Relaxed structures from a DFT study of these cases:
- an N vacancy with added 2 H near the interface of Si3N4 on Si(001)
- an N vacancy near the interface of Si3N4 on Si(001)

They can include metastable forms and reference structures, such as a clean host or a free molecule. Learned potentials proposed many of the starting structures, and made any amorphous part.

A periodic cell (H20N71Si163, charge -3), relaxed in r2SCAN:
254
Lattice="11.5491 0 0 0 11.5491 0 0.5542 0.4135 28.1478" pbc="T T T"
N 6.873 3.511 0.019
N 11.418 5.029 0.035
Si 6.599 8.921 0.075
N 6.603 10.607 0.159
H 0.149 5.975 0.267
N 4.052 3.929 0.429
N 4.182 0.195 0.573
Si 9.746 0.448 0.822
Si 9.956 4.546 0.964
Si 9.752 8.45 0.987
Si 2.49 3.471 1.13
Si 5.647 3.787 1.205
Si 2.567 11.518 1.245
Si 2.83 7.728 1.325
Si 5.664 11.394 1.432
Si 5.219 7.814 1.549
Si 9.99 2.372 2.223
Si 2.138 5.668 2.34
Si 9.791 6.376 2.367
Si 5.895 5.789 2.51
Si 9.645 10.199 2.486
Si 5.995 1.912 2.577
Si 2.164 9.634 2.574
Si 2.275 1.814 2.689
Si 5.719 9.655 2.939
Si 8.042 2.165 3.716
Si 0.196 6.047 3.704
Si 0.214 2.147 3.791
Si 7.886 6.039 3.761
Si 0.106 9.879 3.775
Si 3.97 5.77 3.887
Si 7.832 9.84 3.946
Si 4.144 1.935 4.048
Si 3.837 9.72 4.222
Si 0.187 4.106 5.119
Si 7.931 4.075 5.122
Si 0.163 0.222 5.203
Si 7.891 0.267 5.22
Si 0.167 7.918 5.153
Si 7.852 7.878 5.241
Si 4.04 3.926 5.308
Si 3.936 7.691 5.335
Si 3.995 0.119 5.483
Si 9.829 4.058 6.524
Si 9.801 0.181 6.602
Si 2.059 4.027 6.579
Si 6.014 4.037 6.565
Si 2.008 7.836 6.635
Si 5.924 7.836 6.603
Si 9.802 7.856 6.559
Si 2.008 0.192 6.694
Si 6.001 0.188 6.678
Si 9.797 2.15 7.916
Si 9.792 5.949 7.942
Si 9.781 9.772 7.945
Si 2.035 2.146 7.99
Si 5.958 2.148 7.976
Si 2.038 5.925 7.977
Si 5.947 5.932 7.965
Si 2.048 9.764 7.985
Si 5.949 9.759 7.969
Si 3.996 2.153 9.307
Si 7.891 2.16 9.315
Si 11.672 2.151 9.348
Si 11.688 5.936 9.347
Si 3.991 5.955 9.302
Si 7.863 5.955 9.321
Si 7.858 9.747 9.339
Si 3.998 9.773 9.318
Si 11.685 9.75 9.354
Si 3.993 0.185 10.611
Si 7.855 0.192 10.602
Si 11.687 0.181 10.632
Si 3.973 4.069 10.698
Si 7.84 4.069 10.726
Si 11.68 4.06 10.748
Si 3.986 7.846 10.716
Si 7.833 7.829 10.749
Si 11.694 7.826 10.755
Si 5.923 0.237 11.934
Si 2.071 0.218 11.965
Si 9.762 11.689 11.962
Si 2.073 4.089 12.098
Si 5.882 4.093 12.065
Si 9.756 4.074 12.096
Si 2.084 7.85 12.131
Si 5.885 7.831 12.117
Si 9.76 7.779 12.108
Si 5.83 2.133 13.337
Si 9.737 2.066 13.279
Si 9.776 9.765 13.329
Si 2.06 9.877 13.346
Si 5.943 9.879 13.282
Si 2.095 2.117 13.362
Si 2.088 5.947 13.598
Si 5.832 5.922 13.584
Si 9.733 5.918 13.607
Si 7.794 2.047 14.567
Si 11.665 2.043 14.591
Si 4.029 10.07 14.607
Si 7.85 9.739 14.652
Si 11.676 9.806 14.708
Si 3.96 2.232 14.813
Si 7.747 5.794 14.967
Si 11.704 5.93 14.985
Si 3.954 5.941 15.127
Si 7.838 11.703 15.907
Si 4.052 8.241 15.975
Si 11.586 11.748 16.017
Si 11.636 3.802 16.104
Si 7.753 7.873 16.119
Si 3.978 0.339 16.175
Si 7.701 3.704 16.184
Si 11.797 7.993 16.228
Si 3.956 3.83 16.607
H 9.571 9.815 17.206
Si 9.64 0.694 17.302
Si 9.714 3.182 17.294
Si 9.71 8.32 17.298
Si 1.915 0.27 17.409
Si 5.892 8.547 17.41
Si 2.269 8.762 17.39
Si 6.051 11.748 17.391
Si 1.755 3.338 17.703
Si 6.033 3.18 17.919
N 6.036 10.152 18.172
N 1.936 10.29 18.3
N 6.395 1.484 18.535
N 1.561 1.666 18.482
N 2.719 7.572 18.573
N 5.637 7.469 18.741
N 6.816 4.644 18.787
H 6.33 6.716 18.79
N 9.801 4.035 18.897
N 1.293 4.571 18.914
H 11.54 7.272 18.945
H 5.393 10.153 18.964
N 3.944 5.254 19.304
Si 4.147 6.94 19.371
Si 9.534 11.388 19.53
Si 1.322 7.416 19.568
Si 9.827 8.701 19.6
H 7.635 9.921 19.613
Si 8.211 4.229 19.659
Si 11.322 4.264 19.749
N 10.929 10.02 19.659
Si 5.341 4.296 19.821
Si 1.081 10.198 19.86
Si 0.73 1.384 20.041
Si 7.27 1.184 20.106
N 8.55 9.898 20.082
Si 2.464 4.961 20.177
N 10.604 0.947 20.261
H 10.097 1.76 20.582
N 7.669 2.811 20.623
N 0.507 2.946 20.638
N 1.569 8.793 20.615
N 1.743 6.381 20.808
N 1.549 11.575 20.849
H 4.021 10.165 20.901
N 9.345 7.747 21.029
N 8.408 5.133 21.142
N 4.167 7.215 21.163
N 10.986 5.077 21.289
H 6.024 8.458 21.302
H 5.241 2.898 21.389
N 5.727 5.006 21.417
H 6.576 5.563 21.406
N 6.139 0.53 21.496
Si 2.583 7.754 21.527
N 3.099 4.359 21.691
Si 9.659 6.152 21.724
Si 8.322 9.057 21.689
N 6.603 9.126 21.817
N 4.035 10.399 21.893
Si 11.276 3.489 22.032
Si 8.286 3.643 21.982
Si 4.331 5.659 22.083
Si 5.065 1.73 22.214
Si 2.691 11.488 22.202
N 3.299 1.552 22.287
N 9.78 2.797 22.346
Si 5.754 10.563 22.308
H 11.634 8.723 22.454
Si 2.582 3.077 22.732
H 11.07 11.513 22.804
N 11.36 7.966 23.071
N 2.46 8.085 23.123
N 0.883 2.997 23.167
N 8.998 9.506 23.25
N 9.361 6.405 23.464
N 8.005 3.809 23.709
N 4.293 5.895 23.817
N 2.15 10.846 23.805
N 10.935 11.483 23.815
N 8.272 0.923 23.882
N 5.506 1.939 23.894
Si 9.125 2.414 23.873
Si 1.165 7.421 23.939
Si 9.883 8.064 23.863
N 1.423 5.773 24.041
N 6.122 10.78 24.028
H 4.483 7.926 24.197
Si 9.274 11.062 24.199
N 3.154 3.491 24.286
Si 2.716 9.252 24.319
Si 6.652 0.825 24.503
H 0.666 5.254 24.48
Si 8.431 5.311 24.489
Si 2.895 5.164 24.666
N 4.345 8.801 24.694
Si 0.488 2.735 24.794
Si 0.846 11.528 24.775
N 7.082 6.289 24.87
N 10.324 2.512 25.019
Si 5.533 5.621 24.968
Si 4.507 2.761 25.055
N 1.455 8.423 25.338
Si 5.604 9.736 25.303
N 1.328 1.483 25.522
N 10.148 8.385 25.576
N 5.272 4.123 25.754
N 11.985 4.085 25.847
N 8.851 10.812 25.874
N 9.145 4.852 26.014
N 6.623 0.969 26.235
Si 10.354 3.702 26.222
N 11.94 10.706 26.153
N 3.957 1.724 26.321
N 7.019 8.815 26.282
Si 11.714 9.029 26.277
N 2.855 5.303 26.415
Si 6.794 7.054 26.429
Si 8.854 9.198 26.371
N 5.214 6.503 26.522
N 4.776 10.559 26.52
Si 2.334 1.715 26.937
Si 5.06 0.614 27.01
Si 4.472 5.043 27.03
H 4.077 10.013 27.008
Si 1.449 4.575 27.111
Si 8.045 11.907 27.071
H 10.345 3.226 27.603
Si 8.61 5.054 27.681
N 7.814 6.553 27.67
Si 12.03 11.074 27.837
N 9.083 1.319 27.9
N 2.074 3.187 27.908
H 3.004 8.327 28.039
N 11.636 9.241 28.036
N 2.069 11.885 27.988
H 7.766 2.957 28.124
H 8.393 7.282 28.077
N 8.875 8.966 28.073

A periodic cell (H20N71Si163, charge -2, net moment 1 μB), relaxed in r2SCAN:
254
Lattice="11.5491 0 0 0 11.5491 0 0.5542 0.4135 28.1478" pbc="T T T"
N 6.868 3.514 0.022
N 11.409 5.029 0.055
Si 6.599 8.925 0.081
N 6.605 10.609 0.168
H 0.134 5.979 0.277
N 4.049 3.934 0.451
N 4.182 0.19 0.585
Si 9.748 0.447 0.828
Si 9.948 4.545 0.98
Si 9.751 8.449 0.987
Si 2.488 3.47 1.147
Si 5.649 3.786 1.216
Si 2.829 7.724 1.328
Si 2.567 11.513 1.254
Si 5.665 11.393 1.441
Si 5.22 7.813 1.554
Si 9.991 2.368 2.231
Si 2.136 5.666 2.347
Si 9.789 6.377 2.377
Si 5.897 5.79 2.517
Si 9.648 10.195 2.49
Si 6 1.91 2.583
Si 2.167 9.629 2.581
Si 2.278 1.809 2.7
Si 5.724 9.653 2.945
Si 8.046 2.161 3.723
Si 0.197 6.046 3.709
Si 0.216 2.144 3.798
Si 7.887 6.039 3.771
Si 0.109 9.875 3.779
Si 3.973 5.766 3.891
Si 7.836 9.837 3.953
Si 4.15 1.93 4.054
Si 3.842 9.718 4.226
Si 0.192 4.103 5.122
Si 7.937 4.072 5.125
Si 0.168 0.218 5.205
Si 7.897 0.264 5.224
Si 0.172 7.916 5.155
Si 7.857 7.877 5.247
Si 4.047 3.922 5.31
Si 3.943 7.688 5.334
Si 4.003 0.115 5.487
Si 9.835 4.054 6.526
Si 9.808 0.176 6.603
Si 2.067 4.024 6.578
Si 6.021 4.032 6.566
Si 2.016 7.834 6.632
Si 5.929 7.833 6.604
Si 9.809 7.852 6.562
Si 2.015 0.191 6.693
Si 6.009 0.184 6.68
Si 9.808 2.144 7.916
Si 9.803 5.945 7.942
Si 9.792 9.767 7.947
Si 2.043 2.144 7.989
Si 5.968 2.144 7.977
Si 2.048 5.922 7.975
Si 5.958 5.928 7.964
Si 2.059 9.762 7.981
Si 5.958 9.755 7.97
Si 4.006 2.15 9.304
Si 11.684 2.147 9.348
Si 7.903 2.152 9.313
Si 7.875 5.949 9.318
Si 11.7 5.933 9.344
Si 4.001 5.952 9.299
Si 7.868 9.74 9.336
Si 4.006 9.769 9.314
Si 11.7 9.746 9.351
Si 4.003 0.181 10.606
Si 7.87 0.184 10.599
Si 11.706 0.175 10.629
Si 3.985 4.065 10.693
Si 7.856 4.063 10.719
Si 11.695 4.057 10.744
Si 3.996 7.843 10.71
Si 7.846 7.823 10.745
Si 11.714 7.824 10.749
Si 5.935 0.225 11.926
Si 2.088 0.209 11.967
Si 9.78 11.679 11.953
Si 2.086 4.087 12.093
Si 5.898 4.088 12.054
Si 9.771 4.074 12.088
Si 2.099 7.84 12.13
Si 5.895 7.829 12.107
Si 9.778 7.785 12.095
Si 5.84 2.126 13.32
Si 9.766 2.059 13.259
Si 9.791 9.763 13.33
Si 2.074 9.864 13.346
Si 5.953 9.87 13.278
Si 2.105 2.116 13.354
Si 2.106 5.939 13.601
Si 5.841 5.918 13.568
Si 9.77 5.928 13.585
Si 7.817 2.017 14.528
Si 11.68 2.038 14.593
Si 7.86 9.744 14.648
Si 4.042 10.046 14.607
Si 11.692 9.798 14.708
Si 3.973 2.21 14.798
Si 7.776 5.853 14.921
Si 11.722 5.931 14.988
Si 3.979 5.931 15.132
Si 7.841 11.701 15.91
Si 4.064 8.221 15.986
Si 11.602 11.74 16.014
Si 7.838 3.748 16.063
Si 11.667 3.802 16.103
Si 7.756 7.894 16.131
Si 3.97 0.322 16.16
Si 11.811 7.989 16.232
Si 3.976 3.804 16.586
H 9.579 9.818 17.221
Si 9.653 0.682 17.293
Si 9.749 3.16 17.295
Si 9.722 8.322 17.297
Si 1.924 0.258 17.414
Si 5.89 8.563 17.424
Si 2.282 8.743 17.395
Si 6.03 11.764 17.37
Si 6.188 3.186 17.645
Si 1.766 3.324 17.715
N 6.033 10.179 18.18
N 1.959 10.277 18.306
N 6.353 1.567 18.471
N 1.567 1.658 18.492
N 2.724 7.523 18.567
N 5.609 7.503 18.77
N 9.753 4.016 18.9
N 6.665 4.417 18.855
N 1.284 4.558 18.922
H 11.536 7.259 18.946
H 5.37 10.175 18.955
H 6.422 7.003 19.114
N 3.955 5.191 19.339
Si 4.141 6.902 19.379
Si 9.577 11.362 19.507
Si 1.322 7.398 19.562
Si 9.831 8.694 19.599
H 7.653 9.954 19.608
Si 8.168 4.143 19.685
N 10.945 10.009 19.653
Si 11.295 4.257 19.752
Si 1.099 10.193 19.861
H 4.834 2.908 20.046
Si 5.309 4.302 19.97
Si 7.235 1.177 20.092
Si 0.728 1.38 20.052
N 8.568 9.912 20.075
Si 2.439 4.939 20.206
N 10.6 0.937 20.271
H 10.085 1.742 20.6
N 0.487 2.946 20.643
N 1.583 8.779 20.599
N 7.65 2.773 20.673
N 1.734 6.371 20.813
H 4.013 10.179 20.895
N 1.552 11.574 20.851
N 9.312 7.743 21.018
N 8.366 5.111 21.129
N 4.162 7.178 21.173
N 10.953 5.075 21.282
H 6.013 8.508 21.293
N 6.108 0.586 21.481
N 5.704 4.958 21.523
H 6.579 5.477 21.539
Si 2.58 7.747 21.528
N 3.08 4.366 21.725
Si 9.622 6.148 21.716
Si 8.317 9.078 21.687
N 6.599 9.177 21.796
N 4.031 10.413 21.886
Si 11.269 3.493 22.044
Si 8.282 3.627 22.012
Si 4.295 5.659 22.142
Si 5.08 1.835 22.222
Si 2.699 11.508 22.206
N 3.303 1.583 22.282
Si 5.739 10.608 22.302
N 9.778 2.798 22.363
H 11.623 8.735 22.469
Si 2.575 3.083 22.767
H 11.068 11.518 22.809
N 11.35 7.961 23.064
N 2.453 8.091 23.119
N 0.874 3.006 23.18
N 8.997 9.512 23.245
N 9.335 6.406 23.454
N 8.002 3.809 23.727
N 2.153 10.861 23.805
N 10.932 11.489 23.82
N 8.267 0.929 23.889
N 5.499 1.954 23.923
Si 9.125 2.413 23.896
N 4.271 5.909 23.857
Si 1.158 7.429 23.94
Si 9.873 8.065 23.861
N 6.112 10.8 24.023
N 1.411 5.781 24.059
H 4.477 7.929 24.206
Si 9.271 11.067 24.206
N 3.143 3.5 24.319
Si 2.713 9.263 24.315
Si 6.647 0.836 24.518
H 0.65 5.268 24.497
Si 8.421 5.316 24.504
Si 2.875 5.172 24.705
N 4.343 8.812 24.688
Si 12.034 2.74 24.812
Si 0.845 11.535 24.781
N 7.07 6.291 24.883
N 10.322 2.517 25.038
Si 5.52 5.63 24.999
Si 4.501 2.771 25.085
N 1.45 8.436 25.331
Si 5.601 9.748 25.298
N 1.328 1.488 25.532
N 10.142 8.387 25.571
N 5.261 4.134 25.782
N 11.984 4.09 25.864
N 8.848 10.815 25.877
N 9.144 4.863 26.023
N 6.622 0.972 26.248
Si 10.351 3.711 26.238
N 11.935 10.711 26.156
N 3.954 1.728 26.342
N 7.017 8.822 26.282
Si 11.709 9.034 26.277
N 2.843 5.318 26.447
Si 6.789 7.064 26.444
Si 8.85 9.2 26.373
N 5.207 6.516 26.545
N 4.775 10.563 26.521
Si 5.059 0.614 27.023
Si 2.33 1.716 26.953
H 4.076 10.014 27.004
Si 1.441 4.576 27.136
Si 4.463 5.057 27.059
Si 8.046 11.909 27.08
H 10.334 3.233 27.616
Si 8.605 5.058 27.692
N 7.811 6.559 27.68
Si 12.029 11.073 27.842
N 9.085 1.32 27.907
N 2.069 3.187 27.926
H 3.005 8.325 28.043
N 11.634 9.24 28.035
N 2.066 11.882 27.999
H 7.763 2.96 28.126
H 8.393 7.286 28.085
N 8.875 8.968 28.074

A periodic cell (H20N71Si163, charge +1), relaxed in r2SCAN:
254
Lattice="11.5491 0 0 0 11.5491 0 0.5542 0.4135 28.1478" pbc="T T T"
N 6.873 3.522 0.027
N 11.417 5.054 0.046
Si 6.586 8.937 0.073
H 0.119 6.016 0.242
N 6.593 10.622 0.162
N 4.049 3.962 0.448
N 4.174 0.204 0.585
Si 9.737 0.464 0.821
Si 9.953 4.558 0.956
Si 9.736 8.469 0.989
Si 2.487 3.488 1.135
Si 5.649 3.801 1.209
Si 2.561 11.529 1.249
Si 2.819 7.734 1.328
Si 5.66 11.405 1.434
Si 5.215 7.826 1.555
Si 9.987 2.38 2.222
Si 2.129 5.674 2.343
Si 9.782 6.381 2.369
Si 5.892 5.801 2.514
Si 9.635 10.208 2.496
Si 5.997 1.92 2.579
Si 2.164 9.644 2.579
Si 2.28 1.827 2.697
Si 5.718 9.668 2.946
Si 8.043 2.168 3.723
Si 0.188 6.051 3.704
Si 0.214 2.152 3.792
Si 7.883 6.046 3.77
Si 0.102 9.883 3.775
Si 3.968 5.768 3.889
Si 7.828 9.848 3.962
Si 4.15 1.935 4.058
Si 3.836 9.731 4.227
Si 0.185 4.108 5.117
Si 7.931 4.078 5.121
Si 0.165 7.923 5.144
Si 0.167 0.225 5.197
Si 7.893 0.274 5.226
Si 7.856 7.882 5.243
Si 4.043 3.927 5.307
Si 3.944 7.694 5.321
Si 4.001 0.123 5.493
Si 9.828 4.055 6.523
Si 9.807 0.18 6.601
Si 2.059 4.029 6.573
Si 6.017 4.031 6.561
Si 2.016 7.839 6.616
Si 5.928 7.833 6.595
Si 9.808 7.855 6.557
Si 2.01 0.199 6.693
Si 6.008 0.186 6.682
Si 9.806 2.146 7.923
Si 9.807 5.946 7.94
Si 2.03 2.148 7.993
Si 5.967 2.146 7.979
Si 2.044 5.929 7.968
Si 5.96 5.93 7.959
Si 2.06 9.76 7.974
Si 5.964 9.752 7.967
Si 9.8 9.767 7.95
Si 4 2.149 9.297
Si 7.897 2.147 9.315
Si 7.878 5.945 9.31
Si 11.699 5.928 9.348
Si 4.001 5.953 9.287
Si 7.874 9.735 9.334
Si 4.012 9.768 9.301
Si 11.678 2.139 9.36
Si 11.708 9.738 9.351
Si 4.007 0.175 10.593
Si 7.874 0.178 10.596
Si 11.71 0.159 10.636
Si 3.986 4.066 10.679
Si 7.865 4.064 10.711
Si 11.698 4.052 10.748
Si 4.003 7.843 10.698
Si 7.857 7.816 10.735
Si 11.705 7.817 10.753
Si 5.936 0.211 11.922
Si 2.103 0.189 11.967
Si 5.9 4.079 12.04
Si 9.778 11.659 11.957
Si 2.098 4.072 12.093
Si 9.775 4.062 12.093
Si 2.104 7.829 12.116
Si 5.906 7.823 12.098
Si 9.769 7.783 12.115
Si 9.791 2.041 13.255
Si 5.876 2.117 13.304
Si 2.071 9.838 13.346
Si 5.966 9.859 13.282
Si 2.139 2.096 13.351
Si 9.749 9.76 13.362
Si 2.112 5.929 13.587
Si 5.864 5.909 13.556
Si 9.772 5.911 13.592
Si 7.844 1.981 14.518
Si 11.713 2.023 14.577
Si 4.054 9.989 14.597
Si 7.821 9.73 14.719
Si 11.673 9.795 14.689
Si 4.026 2.189 14.784
Si 7.784 5.804 14.926
Si 11.736 5.927 14.973
Si 3.994 5.918 15.095
Si 4.075 8.184 16.022
Si 7.8 11.718 15.971
Si 11.619 11.732 16.008
Si 3.986 0.274 16.115
Si 7.842 3.689 16.064
Si 11.696 3.793 16.078
Si 7.753 7.819 16.166
Si 11.772 7.997 16.207
Si 3.978 3.833 16.538
H 9.542 9.786 17.15
Si 9.668 0.672 17.282
Si 9.788 3.147 17.278
Si 9.707 8.301 17.321
Si 2.241 8.767 17.338
Si 1.971 0.27 17.381
Si 5.952 11.718 17.428
Si 5.905 8.482 17.491
Si 6.121 3.237 17.63
Si 1.807 3.325 17.691
N 6.047 10.098 18.213
N 2.097 10.296 18.262
N 6.101 1.643 18.51
N 1.639 1.667 18.456
N 2.593 7.571 18.535
N 6.806 4.518 18.724
N 9.837 4.003 18.871
N 1.368 4.544 18.909
H 6.821 10.084 18.89
H 11.448 7.2 18.987
N 5.646 7.356 18.995
N 4.017 5.345 19.283
Si 3.938 7.072 19.446
N 11.151 9.885 19.383
Si 9.932 11.141 19.378
Si 8.259 4.144 19.636
Si 5.696 5.421 19.609
Si 1.233 7.409 19.587
Si 9.867 8.689 19.626
H 7.827 0.323 19.73
Si 11.369 4.256 19.744
H 6.051 7.905 19.767
Si 1.239 10.186 19.801
Si 0.803 1.376 20.019
Si 6.867 1.349 20.102
N 10.695 0.858 20.19
Si 2.525 4.944 20.177
N 8.819 10.028 20.15
H 10.09 1.648 20.38
N 7.683 2.777 20.584
N 0.525 2.926 20.622
N 1.54 8.775 20.624
N 1.755 6.359 20.776
N 1.618 11.567 20.805
H 4.047 10.248 20.868
N 9.351 7.744 21.008
N 8.439 5.081 21.086
N 4.08 7.303 21.197
N 10.994 5.06 21.268
N 5.818 5.395 21.306
N 6.025 0.655 21.492
H 5.276 3.067 21.514
Si 2.494 7.757 21.581
Si 8.403 9.201 21.613
N 6.649 9.272 21.64
N 3.16 4.398 21.694
H 6.74 5.477 21.708
Si 9.663 6.153 21.704
H 6.154 8.43 21.941
N 4.036 10.428 21.873
Si 11.279 3.465 22.017
Si 8.337 3.596 21.958
Si 4.335 5.737 22.09
Si 2.709 11.513 22.215
N 3.278 1.61 22.279
Si 5.015 1.851 22.27
N 9.796 2.736 22.316
Si 5.737 10.632 22.264
H 11.633 8.796 22.578
Si 2.576 3.13 22.75
H 11.062 11.535 22.806
N 11.349 7.964 23.087
N 0.885 3.037 23.166
N 2.427 8.099 23.163
N 9.003 9.514 23.253
N 9.347 6.4 23.432
N 8.019 3.812 23.66
N 4.325 5.904 23.81
N 2.148 10.873 23.804
N 10.929 11.504 23.816
N 8.258 0.926 23.872
N 5.495 1.98 23.924
Si 9.133 2.399 23.866
Si 9.859 8.07 23.864
N 1.43 5.79 24.047
Si 1.14 7.435 23.994
N 6.09 10.814 23.996
H 4.457 7.922 24.237
Si 9.27 11.065 24.203
N 3.155 3.524 24.3
Si 2.702 9.278 24.343
Si 6.641 0.845 24.509
H 0.683 5.25 24.483
Si 8.433 5.313 24.476
Si 2.902 5.193 24.684
N 4.337 8.824 24.687
Si 0.493 2.761 24.798
Si 0.837 11.554 24.782
N 7.09 6.302 24.863
N 10.329 2.535 25.003
Si 5.545 5.639 24.991
Si 4.498 2.79 25.093
Si 5.592 9.768 25.291
N 1.445 8.45 25.372
N 1.329 1.507 25.525
N 10.132 8.393 25.581
N 5.268 4.15 25.778
N 11.982 4.108 25.852
N 8.846 10.83 25.877
N 9.13 4.85 26.002
N 6.613 0.98 26.236
Si 10.35 3.714 26.22
N 11.923 10.732 26.158
N 3.948 1.75 26.345
N 7.012 8.839 26.28
Si 11.692 9.055 26.292
N 2.855 5.336 26.427
Si 6.802 7.079 26.428
Si 8.845 9.217 26.376
N 5.218 6.533 26.522
N 4.761 10.582 26.511
Si 5.051 0.63 27.02
Si 2.322 1.737 26.953
Si 4.47 5.08 27.049
H 4.068 10.028 26.996
Si 1.444 4.602 27.118
Si 8.037 11.922 27.074
H 10.337 3.226 27.596
Si 8.603 5.063 27.673
N 7.817 6.567 27.669
Si 12.017 11.096 27.842
N 9.066 1.336 27.913
N 2.067 3.214 27.921
H 3 8.327 28.042
N 11.62 9.269 28.048
N 2.054 11.906 28.002
H 7.769 2.967 28.134
H 8.399 7.293 28.077
N 8.863 8.982 28.08
